First-principles data

Calculations on CmPd3 (Pm-3m) with r²SCAN yield a net magnetic moment of 0.00 μB per formula unit.